Computed values

Formula	Case	Functional	Remark	Average length of the bonds undergoing the stretching vibration [angstrom]	k_∥ (Cartesian, interatomic, along the bond) [eV/Å²]
SiO2 (amorphous, surface OH: 4.1 nm⁻²)	band of the C-C stretch of CH bonded to two C and Ru (the higher in wavenumber of 2 such; 2 modes per cell) at the reacting site before the step O-H* + O-Ru(C5H5)* → (O)2Ru* + CpH (earlier: RuCp2 binds at O-H and loses Cp as CpH), 1.5 nm² surface cell	r2SCAN+rVV10	one small patch, and a learned potential made the glass	1.436	27.4